Simulation summary

intermetallic FeAu (P4/mmm) by DFT (r2SCAN) => K_0 159 GPa